Computed values

1. Ir2Co5 (C2/m, #12): DFT-PBEsol density of states within about 0.2 eV of the Fermi energy 1.589 states/eV per atom, spin polarization near the Fermi level 0.59 %, max. atomic spin moment ms 0.978 μB
2. hexagonal Ge2Bi2Te5 (P-3m1), -1.6% biaxial strain in the (0001) plane: r2SCAN+rVV10 εzz (z normal to the (0001) plane) 1.536 %
3. ZrK2Cs2Se4 (C222, #21): TPSS (remark: doubtful: it includes the strain energy of another functional's geometry) enthalpy of formation -1.3 eV atom⁻¹
4. ZrAl2BaO6 (R32, #155), same cell size and shape as BaAl2TiO6: DFT (r2SCAN) average electron effective mass 1.55 m₀
5. HfZr5Se6 (P-62m): r2SCAN+D3(BJ) cell volume per atom 22 A^3/atom
6. Pd3ZrSr2Sb4 (P-4m2, #115): hybrid DFT (HSE06) density of states within about 0.2 eV of the Fermi energy 0.337 states/eV per atom
7. MoTi3Si4 (Pm, #6), ε_biax = -4.5% in the (001) plane, all other strains zero: SevenNet-l3i5 (machine-learned potential) strain energy 84.19 meV atom⁻¹, average in-plane stress (tensile positive) -22.16 GPa
8. ordered K2Na0.5Li0.5BP2 (Cm, #8): DFT-PBEsol cell volume per atom 25 A^3/atom
9. YPtSn (F-43m): DFT (r2SCAN) elastic stiffness coefficient c44 29.26 GPa, Poisson's ratio (Hill) 0.343, longitudinal wave velocity of the polycrystalline aggregate 4.030 km s⁻¹, shear sound speed (polycrystalline) 1.969 km s⁻¹, Debye temperature from elastic constants 227.8 K
10. Ca4Mg2As2BiSb (Cm, #8), -0.5% [001] uniaxial strain: SevenNet-0 (machine-learned potential) strain energy 0.086 meV atom⁻¹, tension-positive uniaxial stress -0.201 GPa
11. ordered AlSe0.5S0.5 (Cm, #8): r2SCAN+D3(BJ) avg. NN distance at the Al site (4 neighbors) 2.432 angstrom
12. chalcopyrite silver aluminum selenide, uniaxially strained by +1.6% along [110], zero transverse strain: hybrid DFT (HSE06) mean nearest-neighbour distance 2.474 angstrom, minimum distance from Ag to its nearest neighbors 2.685 angstrom, maximum distance from Ag to its first-shell neighbors 2.699 angstrom
13. RuSe2 (Pa-3): rev-vdW-DF2 calculated bandgap energy 0.2 eV; vs expt.: optical gap 1.0 eV (298 K)
14. β-manganese pyrovanadate, ε_biax = -2.4% in the (001) plane, all other strains zero: hybrid DFT (HSE06) (remark: without LO-TO splitting) highest optical phonon frequency at Γ 944 cm⁻¹
15. LiS (lithium disulfide) (Fm-3m, #225): WC (remark: doubtful: it includes the strain energy of another functional's geometry) total energy with respect to the P63/mmc structure 407.6 meV atom⁻¹
16. Zn3PbS4 (R3m, #160): DFT (r2SCAN) hole effective mass (harmonic mean over directions) 0.572 m₀
17. Rb3K2CuAsP (R3m): hybrid DFT (HSE06) calculated bandgap energy 1.4 eV
18. MoTa2O6 (P-31m, #162): HSE03 density of states within about 0.2 eV of the Fermi energy 0.248 states/eV per atom, spin polarization near the Fermi level 69.50 %, max. atomic spin moment ms 2.193 μB
19. Cu6Ta7 (R-3m, #166): DFT (LDA) density of states within about 0.4 eV of the Fermi energy 0.771 states/eV per atom
20. Cu3V (Pm-3m, #221), same cell size and shape as VIr3: PBEsol+SOC density of states within about 0.2 eV of the Fermi energy 0.647 states/eV per atom, max. atomic spin moment ms 2.192 μB, largest absolute orbital contribution to an atom's magnetic moment 0.016 μB
21. Sc2ZnO (R-3m, #166): r2SCAN+rVV10 enthalpy of formation -1.7 eV atom⁻¹
22. FeLa2Te (R-3m, #166), same cell size and shape as La2GaTe: DFT (r2SCAN) longitudinal wave velocity of the polycrystalline aggregate 3.019 km s⁻¹, shear sound speed (polycrystalline) 1.442 km s⁻¹, Debye temperature from elastic constants 150.5 K
23. PtPdSe2O6 (P-1, #2): DFT (LDA) hole effective mass (harmonic mean over directions) 2.499 m₀
24. ScMg4La3 (P4/mmm, #123): hybrid DFT (HSE06) enthalpy of formation -0.1 eV atom⁻¹
25. In3Ni8Ag (R3m, #160), +1% isotropic strain within the (10-10) plane: DFT (r2SCAN) density of states within about 0.4 eV of the Fermi energy 1.052 states/eV per atom, strain energy 1.492 meV atom⁻¹, average in-plane stress (tensile positive) 1.832 GPa
26. Co4HfSc3 (Pmmm, #47), +0.75% isotropic strain within the (001) plane: PBEsol+DMFT calculated bandgap energy 0.0 eV
27. Al3PtTi2 (Cmmm, #65): vdW-DF-C09 density of states within about 0.2 eV of the Fermi energy 0.677 states/eV per atom
28. ordered Al0.5Ga0.5AsN2 (I-4, #82), same cell size and shape as AlIn2GaN4: DFT-PBEsol density of states within about 0.2 eV of the Fermi energy 0.251 states/eV per atom
29. bcc iron (Im-3m, #229), uniaxially strained by -2.4% along [111], zero transverse strain: DFT (LDA) M_orb for the most magnetic atomic species 0.054 μB, strain energy 10.49 meV atom⁻¹, tension-positive uniaxial stress -12.98 GPa
30. CuAg3Si2Se6 (P1): DFT (r2SCAN) density of states within about 0.4 eV of the Fermi energy 0.117 states/eV per atom
31. Au4Pd3La2 (Fmmm, #69): DFT-PBEsol density of states within about 0.2 eV of the Fermi energy 0.395 states/eV per atom
32. GdVO4 (gadolinium vanadate) (P4/nbm, #125): hybrid DFT (HSE06) calculated bandgap energy 3.7 eV